formula & space group & case & lab value & method & remark & result \\
\hline
V_O–N complex near the a-ZrO$_2$/a-Al$_2$O$_3$ interface & - & 0.1 Å into the a-Al$_2$O$_3$ from interface 1 & - & HSE06 hybrid DFT & one site in one model; a metastable level; includes a wider rearrangement of the stack; this method missed its lab check & (0/-1) charge transition level above the VBM of amorphous ZrO$_2$ 2.08 eV \\
4H-silicon carbide & - & Sc at the Si position (ScSi), 4H polytype, charge 0, spin 1/2, on the quasi-cubic site of Si, about Cs symmetry, nucleus: Sc with 4 C at 2.10 to 2.16 Å, part of the defect, 2.16 Å from the atom with the most spin & - & DD-PBE0 on HSE06 geometries & not checked against measurements & eQV_zz/h at the ⁴⁵Sc nucleus -13.5 MHz \\
TiSi2 & Cmcm & B trapped at a vacancy of Si, the lowest of the inequivalent Si sites & - & r²SCAN+rVV10 on rescaled r²SCAN geometries & not checked against measurements & log₁₀(N$_{vac}$/N$_{host}$) for a trapped B fraction of 0.5 at T = 100 °C -39.0; log₁₀(N$_{vac}$/N$_{host}$) for a trapped B fraction of 0.5 at T = 400 °C -22.1; log₁₀(N$_{vac}$/N$_{host}$) for a trapped B fraction of 0.5 at T = 800 °C -14.3 \\
HZO (HfZrO$_4$) & No. 7 & N–Sr defect pair (NO–SrHf), polar orthorhombic phase, Hf and Zr in alternate (001) planes, charge +2, spin 1/2, on the O site with 2 Hf and 1 Zr at a mean 2.11 Å, about C1 symmetry, nucleus: Zr with 7 O at 2.05 to 2.44 Å, 3.3 Å from the atom with the most spin & - & HSE06 hybrid DFT & - & quadrupolar coupling constant of ⁹¹Zr -58.6 MHz; EFG asymmetry parameter η 0.47; Voronoi atomic spin population ρ 0.007 electrons; integrated s spin density inside the atomic PAW sphere 0.002 electrons; site-projected net spin of p character (PAW sphere) 0.001 electrons; d-orbital spin population in the atom's PAW sphere 0.002 electrons \\
Pt & Fm-3m & (132) surface, unreconstructed, vicinal to (111) & Pt (Fm-3m): work function 5.65 eV (thermionic) & r²SCAN+rVV10 on rescaled PBEsol geometries & not checked against measurements & work function φ 5.49 eV \\
amorphous In-Ga oxide (In:Ga = 1:1) & - & O atom (neighbours Ga at 1.82 Å (which has 4 O), Ga at 2.08 Å (4 O), In at 2.15 Å (6 O), In at 2.27 Å (6 O); 2.36 Å from the defect) at an O vacancy (charge 0; the missing O was bonded to 1 In and 2 Ga; nearest metals In at 1.5 Å, Ga at 1.8 Å, Ga at 2.5 Å, Ga at 3.0 Å and Ga at 3.6 Å), 1 eV broadening, energy scale calibrated to ZnO's measured peak & - & LAK with a full core hole on r²SCAN geometries & not checked against measurements; a learned potential made the glass & oxygen K-edge photoabsorption cross section at peak 1 of 4 1.11 Mb; maximum cross-section σ$_{max}$ of O K-edge absorption peak 2 of 4 0.53 Mb; O K-edge XANES peak cross-section (peak 3 of 4) 0.56 Mb; cross section at the 4th of 4 maxima in the O K-edge XANES 0.45 Mb \\
In on Si's site near the interface of amorphous SiO2 on amorphous InGaZnO4 & - & 2.1 Å into the amorphous SiO2 from interface 1, at a site bonded to 4 O & - & HISS & one site in one model; shallow levels aren't counted; includes a wider rearrangement of the stack; its depth differs with its charge & most stable defect charge state with the Fermi energy at the amorphous InGaZnO$_4$ valence-band edge 1 e; thermodynamically stable charge state for E$_F$ at the a-InGaZnO$_4$ CBM -1 e \\
isolated Sn adatom at the B-type step (triangular microfacet) on Ti(0001) & - & - & - & transition-state theory on RPBE with PBEsol's prefactor & the same calculation in r2SCAN+rVV10 missed its lab check on barriers; the adatom is metastable, as it's lower once it enters or rearranges the surface; the prefactor is assumed, and may be tenfold off; only a scale, as the barrier is under 3 kT & single-path rate of adatom descent at the step via atomic exchange at 250 °C 1e+11 s⁻¹; single-path rate of adatom descent at the step via atomic exchange at 400 °C 2e+11 s⁻¹ \\
solid Mn(C3HF4)(CO)5 (C3HF4 has SMILES FC(F)=[C-]C(F)F) & - & molecular crystal, space group P21/c, 4 formula units per primitive cell & - & PBE0-D4//rev-vdW-DF2 & the same calculation in rev-vdW-DF2 missed its lab check on differences between like compounds; melting and decomposition are ignored; this method overstates metal-organics' vapor pressures, on average over tenfold & common logarithm of the equilibrium vapor pressure in Pa at -50 °C -0.3; common logarithm of the equilibrium vapor pressure in Pa at 0 °C 2.9; common logarithm of the equilibrium vapor pressure in Pa at 25 °C 4.2; common logarithm of the equilibrium vapor pressure in Pa at 50 °C 5.2; sublimation temperature at 1 Torr vapor pressure 259 K \\
tantalum nitride (TaN) & No. 189 & Al at the Ta position (AlTa), most stable of the symmetry-inequivalent sites, chemical-potential limits from the pure elements or the onset of spontaneous vacancies, other compounds neglected & - & PBEsol on r²SCAN geometries & not checked against measurements; may not be converged with the cell's size & Al impurity formation energy in the Ta-rich limit, referenced to bulk Al 1.36 eV; Al impurity formation energy in the N-rich limit, referenced to bulk Al -1.33 eV \\
rutile SnO2 & P42/mnm & Cr on Sn's site, charge +2, spin 1, about C2v symmetry, nucleus: Sn with 6 O at 2.05 to 2.16 Å, 3.73 Å from the atom with the most spin, mean of 4 alike & - & DD-PBE0 on HSE06 geometries & the isotropic part lacks core polarization & isotropic ¹¹⁹Sn hyperfine coupling constant A$_{iso}$ -22.7 MHz; axial component b of the tin-119 hyperfine tensor (A∥ = A$_{iso}$ + 2b) -1.38 MHz \\
indium phosphide (InP) & No. 216 & ordered alloy with magnesium at a site fraction x = 1/8 on the indium sublattice, F$\bar{4}$3m In$_7$MgP$_8$ cell, zero net charge, (111)[11$\bar{2}$] shear deformation with all other strains free to relax & - & DFT (PBEsol) & - & true shear stress at a shear strain of 1.4% 0.24 GPa; true shear stress at a shear strain of 3.5% 0.59 GPa; true shear stress at a shear strain of 7% 1.14 GPa; true shear stress at a shear strain of 10.5% 1.65 GPa; true shear stress at a shear strain of 14% 2.10 GPa; true shear stress at a shear strain of 17.5% 2.47 GPa \\